Simulation summary

Within r2SCAN+rVV10, a top Fe atom (originally bonded to 5 Cl) carrying 2 PMe3 on FeCl2(10-14) slab (1.50 nm² cell) is found to have a Fe Bader charge of 1.08 e, an overall QTAIM (Bader) charge of the ligands of 0.45 e, an outward atomic displacement of Fe of 1.38 Å, a shortest iron–surface bond length of 2.37 Å and a CN of Fe to the surface (remaining bonds, excluding ligands) of 2.